Computed values

| Crystal | Case | Theory | Remark | Result |
|---|---|---|---|---|
| dicobalt hexacarbonyl tert-butylacetylene adsorbed on fluorinated monoclinic ZrO2(-111), with 18.0 F per nm² | molecularly adsorbed at 0.75 per nm² | ωB97M-V//r2SCAN+rVV10 | not checked against measurements; the surface is metastable, as it has a lower form | adsorption energy (negative if bound) -0.96 eV |
| Ru(0001) with one fcc-bound H atom per top-layer Ru atom | O atom (in HO4Ru; bonded to Ru; one of 2 alike) of reacted RuO4 (turned into HO4Ru (with H from the slab, on Ru)), at a coverage of 0.99/nm² | RPBE ΔSCF on r2SCAN+rVV10 geometries | its lab check passed, but had no case like this; other products may be lower | O 1s binding energy (referenced to the Fermi level, calibrated to one measured line) 529.35 eV |